Simulation summary

According to MACE-MPA-0+D3(BJ) (machine-learned potential), NaNCO (space group Cm) has an average volume per atom of 14.3 A^3/atom.